DFT (r2SCAN) gives Tb6Mg23 (space group Fm-3m, #225) a K0 of 44 GPa.